Calculated properties

According to HSE06 ΔSCF, an O atom (bonded to 4 Al at 1.81 to 2.11 Å; 3.9 Å into the amorphous Al2O3 from the interface) in a stack of HfO2 on Al2O3 (both amorphous) (remark: atoms' shifts narrowly missed their lab check; one small model of the interface) has a core-level O 1s binding-energy shift (relative to the mean line inside the amorphous Al2O3) of 0.61 eV.
According to DD-PBE0 on HSE06 geometries, the N_O-Ta_Hf complex in ordered Hf0.5Zr0.5O2 (No. 7) (polar orthorhombic phase, Hf and Zr in alternate (001) planes, charge -1, spin 1/2, on the O site with 2 Hf and 2 Zr at a mean 2.19 Å, about C1 symmetry, nucleus: Hf with 7 O at 2.03 to 2.29 Å, 3.82 Å from the atom with the most spin) (remark: hardly checked against measurements for such a metal; the isotropic part lacks core polarization) has an isotropic ¹⁷⁷Hf hyperfine coupling a of 2.97 MHz and an axial ¹⁷⁷Hf hyperfine coupling b (A∥ = a + 2b) of 0.46 MHz.
At the harmonic transition-state theory on optB88-vdW//rev-vdW-DF2 level, the reaction Zn(C2H5)(acac)* → Zn(acac)* + C2H5* on Co(0001) (acac: acetylacetonate) (remark: the same calculation in rev-vdW-DF2 missed its lab check on barriers; a bond is so stretched that an adsorbate may be little more than its pieces) shows a log10 of the forward rate constant in s⁻¹ (200 °C) of 10.8, a log10 of the forward rate constant in s⁻¹ (300 °C) of 11.2 and a log10 of the forward rate constant in s⁻¹ (400 °C) of 11.5.
According to r2SCAN+rVV10, Tb-substituted Pbca Hf0.5Zr0.5O2 (antipolar orthorhombic), Tb/(all cations) = 6.25%, compensating O vacancy site fraction = 1.56% (cell and ions relaxed to zero stress, single Hf15Zr15Tb2O63 SQS cell) has an effective coordination number of Tb of 6.4, a mean bond length of Tb of 2.278 Å, an effective coordination number of Hf of 6.8, a mean bond length of Hf of 2.133 Å, an effective coordination number of Zr of 6.7 and a mean bond length of Zr of 2.146 Å.
At the r2SCAN+rVV10 on rescaled r2SCAN geometries level, interstitial Br in Pt (Fm-3m) (most stable site, Br next to 4 Pt, Br taken from Br2 gas) (remark: not checked against measurements; run without spin, though r2SCAN would give the crystal moments; the small cell strains the interstitial, raising its energy) shows a solution energy (without zero-point energy) of 6.76 eV and a solution energy (with zero-point energy from r2SCAN) of 6.81 eV.
At the optB88-vdW//rev-vdW-DF2 level, the surface reaction Al(C2H5)3* + RuF5* ⟶ Al(C2H5)3F* + RuF4* on the Al/Ru-terminated RuAl(110) slab (remark: this method puts whole depositions too far uphill; a bond is so stretched that an adsorbate may be little more than its pieces) shows a reaction energy (each species adsorbed separately) of -1.26 eV.
According to r2SCAN ΔSCF on r2SCAN+rVV10 geometries, a surface O atom (bonded to 2 H and Hf; 0.2 Å above the adsorbate-free surface's top heavy atom) beside intact adsorbed Co(CO)3(NO) on hydroxylated monoclinic HfO2(-111), with 2.3 terminal OH and 2.3 bridging OH per nm² (coverage 0.76 per nm²) (remark: its lab check passed, but had no case like this; a bond of the surface opens) has a core-level O 1s binding energy (from the vacuum level of the adsorbate-free surface, calibrated to one measured line) of 539.78 eV, a core-level O 1s binding-energy shift (relative to the substrate's own line) of 4.57 eV, an initial-state part of the O 1s shift (relative to the substrate's own line) of 2.44 eV and a final-state (screening) part of the O 1s shift (relative to the substrate's own line) of 2.13 eV.
According to DFT (r2SCAN), an O atom (bonded to 2 Mo at 1.97 to 2.08 Å and 1 La at 2.21 Å; bonded to the added La; 1.3 Å outside the electrode's outer plane) at La on Mo's site (1.6 Å into the amorphous SiO2 from the electrode's outer plane) in a stack of Mo(110)/a-SiO2/Mo(110) (+1.8 O/nm²) (remark: one small model of the interface; the stack has a lower, rebuilt form; includes a wider rearrangement of the stack; atoms move off their sites) has a Bader charge of O (ground state) of -1.20 e.